compound & symmetry & system & theory & formation energy of the defect with the Fermi level at mid-gap, under growth conditions that favour it [eV] \\
\hline
K2BeP2 & Cmc21 & P vacancy & the study of a defect (r²SCAN+rVV10, against HSE06's band edges) & 2.37 \\
Na3As & P63cm & Na vacancy & the study of a defect (r²SCAN, against HSE06's band edges) & 0.81 \\